formula; space group; functional; result
La2Zn5Ga3; Ibam; r2SCAN; resistivity × MFP, worst axis 20.1 ×10⁻¹⁶ Ω m²
RbCe(SO₄)₂·H₂O; P2₁/c; r2SCAN+U; "opposite-spin valence band edge below the VBM 2.25 eV; opposite-spin CBM relative to the overall CBM 0.89 eV"
AlY₄Si₄; C2/m; r2SCAN; "R(450 nm) 47 %; R(550 nm) 48 %; R(633 nm) 48 %; R(650 nm) 48 %"
Mg6PtGa2; P-62m; r2SCAN; "R(450 nm) 70 %; R(550 nm) 76 %; R(633 nm) 78 %; R(650 nm) 78 %"
RhBaKF₆; F4̄3m; HSE06; calculated band-gap energy 4.6 eV
GaCa₂Ge; Amm2; r2SCAN; "ratio of absorption cross-section to particle volume for a small sphere suspended in water at wavelengths of 400 to 700 nm 14 μm²/μm³; ratio of absorption cross-section to particle volume for a small sphere suspended in water at wavelengths of 700 to 1350 nm 5.5 μm²/μm³"
RhMoNb₁₄; P4/mmm; r2SCAN; "R(450 nm) 59 %; R(550 nm) 63 %; R(633 nm) 64 %; R(650 nm) 65 %"
Au₅MgY₄; P4/mmm; r2SCAN; "mean atoms-in-molecules (AIM) charge on Y 1.74 e; mean atoms-in-molecules (AIM) charge on Mg 1.56 e; mean atoms-in-molecules (AIM) charge on Au -1.71 e"
Sn₄PdCo₂; R3̄m; r2SCAN; resistivity × MFP, worst axis 29.1 ×10⁻¹⁶ Ω m²
C₂₀H₁₄F₄I₂N₄O₂; P1̄; r2SCAN+rVV10 shifted to the HSE06 gap; "threshold energy for direct absorption of 1 per micrometer 4.49 eV; calculated blueshift of the absorption onset from the bandgap 0.25 eV; threshold energy for direct absorption of 10 per micrometer 4.82 eV; α_direct at λ = 589 nm 0.00 per μm; ideal solar conversion efficiency of a 0.5 micron thick PV cell without phonon-assisted absorption 0.0 %"
ZnCdAsI; R3m; r2SCAN+rVV10; "number of 4p electrons per arsenic atom in filled states 4.5; arsenic 4p band centre (filled states only, valence band top at zero) -2.46 eV; number of 5p electrons per iodine atom in filled states 5.5; iodine 5p band centre (filled states only, valence band top at zero) -3.83 eV"
Au₁₁PdLa; C2/m; r2SCAN; stiffness matrix element C46 -3.3 GPa
BiCa₂As₂; P4/mbm; r2SCAN+rVV10; D(EF) with spin-orbit interaction 0.34 per eV per atom
Pt₅Rh₄; I4/mmm; r2SCAN; magnetization M 0.5 μ_B/atom
PdRb₂S₂; Immm; r2SCAN+rVV10; splitting of the top two valence bands 0.50 eV
Pd₂W; I4/mmm; r2SCAN; calculated SOC-corrected band gap 0.00 eV